Calculated properties

| Formula | Symmetry | System | Functional | Remark | Principal HFCC A(⁷⁵As), smallest in magnitude [MHz] | ⁷⁵As A-tensor principal value (second largest in magnitude) [MHz] | Largest-magnitude principal value of the ⁷⁵As hyperfine tensor [MHz] |
|---|---|---|---|---|---|---|---|
| zinc-blende GaAs | F-43m | O on As's site next to Si on Ga's site, charge -1, spin 1/2, about Cs symmetry, nucleus: As with 4 Ga at 2.43 to 2.53 Å, 2.53 Å from the atom with the most spin, mean of 2 alike | HSE06 | this charge is never the stable one; the isotropic part lacks core polarization; in a test radical the isotropic part was over 25% off the all-electron value | 101 | 103 | 133 |